Simulation summary

Crystal	Case	Method	Remark	Result
amorphous SiO2 surface with an OH density of 4.1 nm⁻²	reaction [C5H9O2]* + MoO2Cl2 → Cl* + [C5H9O2]MoO2Cl at a full inhibitor layer of pivalic acid (bound by tBuCOOH + OH* → C5H9O2* + H2O; 2.8 per nm²), less one molecule per cell,, in-plane cell area 1.45 nm², pressure of the gas 10 Pa	transition-state theory on rev-vdW-DF2//r2SCAN+rVV10	not checked against measurements; one patch of a glass that a learned potential made; the slab has a lower form; with estimated vibrations	log10 of the site-normalized net reaction rate in s⁻¹ at 250 °C, with competing channels neglected -11.2; log10 of the site-normalized net reaction rate in s⁻¹ at 400 °C, with competing channels neglected -9.0; log10 of the site-normalized net reaction rate in s⁻¹ at 550 °C, with competing channels neglected -7.5
clean Ru(0001)	reaction RuO4 → RuO3* + O* at a full inhibitor layer of C6H6 (bound by C6H6 → C6H6*; 2.5 per nm²), in-plane cell area 1.57 nm², pressure of the gas 10 Pa	transition-state theory on optB88-vdW//r2SCAN+rVV10	not checked against measurements; an upper limit; includes a rearrangement of the surface; the inhibitors move aside, over an unknown barrier; with estimated vibrations	log10 of the site-normalized net reaction rate in s⁻¹ at 150 °C, with competing channels neglected 4.3; log10 of the site-normalized net reaction rate in s⁻¹ at 250 °C, with competing channels neglected 4.3; log10 of the site-normalized net reaction rate in s⁻¹ at 350 °C, with competing channels neglected 4.2
a-Si3N4 with 4.3 NH2/nm² and 4.3 NH/nm²	reaction HfI4 → HfI3* + I*, in-plane cell area 1.16 nm², pressure of the gas 10 Pa	transition-state theory on r2SCAN+rVV10	this method missed its lab check on sticking probabilities; includes a surface proton's move; its edge-sharing tetrahedra may be unusually reactive; one patch of a glass that a learned potential made; the product can fall back, so it assumes a further step that takes 1 s; the saddle may be that of another motion; the slab has a lower form; with estimated vibrations	log10 of the site-normalized net reaction rate in s⁻¹ at 150 °C, with competing channels neglected -9.3; log10 of the site-normalized net reaction rate in s⁻¹ at 250 °C, with competing channels neglected -5.3; log10 of the site-normalized net reaction rate in s⁻¹ at 350 °C, with competing channels neglected -2.6; log10 of the site-normalized net reaction rate in s⁻¹ at 450 °C, with competing channels neglected -1.9
bare W(110)	reaction HfCp(NMe2)3 → Hf(C5H5)(NMe2)2* + NMe2* (HfCp(NMe2)3 = (cyclopentadienyl)tris(dimethylamido)hafnium) at a full inhibitor layer of butyl(dimethylamino)dimethylsilane (bound by SiMe2(nBu)(NMe2) → SiC8H20N* + ½ H2; 2.0 per nm²), less one molecule per cell,, 1.48 nm² cell, gas at 10 Pa	transition-state theory on r2SCAN+rVV10	not checked against measurements; from a constrained structure, not a true saddle; other bonds change too; the top may be a constrained point on the way into the layer; with estimated vibrations	log10 of the site-normalized net reaction rate in s⁻¹ at 150 °C, with competing channels neglected -2.9; log10 of the site-normalized net reaction rate in s⁻¹ at 250 °C, with competing channels neglected -3.7; log10 of the site-normalized net reaction rate in s⁻¹ at 350 °C, with competing channels neglected -4.2
amorphous Al2O3 with 7.2 OH per nm²	reaction [C6H4N3]* + MoO2Cl2 → Cl* + [C6H4N3]MoO2Cl at a full inhibitor layer of benzotriazole (bound by benzotriazole + OH* → C6H4N3* + H2O; 3.6 per nm²), less one molecule per cell,, 1.11 nm² cell, gas at 10 Pa	transition-state theory on optB88-vdW//r2SCAN+rVV10	not checked against measurements; from a constrained structure, not a true saddle; one patch of a glass that a learned potential made; the slab has a lower form; with estimated vibrations	log10 of the site-normalized net reaction rate in s⁻¹ at 250 °C, with competing channels neglected -6.0; log10 of the site-normalized net reaction rate in s⁻¹ at 400 °C, with competing channels neglected -4.9; log10 of the site-normalized net reaction rate in s⁻¹ at 550 °C, with competing channels neglected -4.2
amorphous HfO2 with 6.7 OH per nm²	reaction [C2H3O2]* + HfCp2Cl2 → Cl* + [C2H3O2]Hf(C5H5)2Cl* (HfCp2Cl2 = dichlorobis(cyclopentadienyl)hafnium) at a full inhibitor layer of acetic acid (bound by AcOH + OH* → C2H3O2* + H2O; 6.7 per nm²), less one molecule per cell,, 1.19 nm² cell, gas at 10 Pa	transition-state theory on rev-vdW-DF2//r2SCAN+rVV10	not checked against measurements; an unconfirmed saddle; one patch of a glass that a learned potential made; the product can fall back, so it assumes a further step that takes 1 s; with estimated vibrations	log10 of the site-normalized net reaction rate in s⁻¹ at 150 °C, with competing channels neglected -18.6; log10 of the site-normalized net reaction rate in s⁻¹ at 250 °C, with competing channels neglected -17.7; log10 of the site-normalized net reaction rate in s⁻¹ at 350 °C, with competing channels neglected -17.0
bare TiN(100) slab	reaction Ru(EtCp)2 → C14H17Ru* + H* (by C-H scission, on the surface's metal atoms; Ru(EtCp)2 = bis(ethylcyclopentadienyl)ruthenium) at a full inhibitor layer of trimethoxy(propyl)silane (bound by Si(nPr)(OMe)3 → SiC5H13O2* + CH3O*; 1.7 per nm²), in-plane cell area 1.78 nm², pressure of the gas 10 Pa	transition-state theory on r2SCAN+rVV10	not checked against measurements; assumes that the H is carried off; from a constrained structure, not a true saddle; its electronic state is in doubt; other bonds change too; with estimated vibrations	log10 of the site-normalized net reaction rate in s⁻¹ at 150 °C, with competing channels neglected -17.1; log10 of the site-normalized net reaction rate in s⁻¹ at 250 °C, with competing channels neglected -14.1; log10 of the site-normalized net reaction rate in s⁻¹ at 350 °C, with competing channels neglected -12.0